[GGA-PBEsol] spinel nickel indium sulfide: formation energy = -0.43 eV per atom
[DFT-LDA] ZrCo6Ge6 (space group P6/mmm): formation energy = -0.46 eV per atom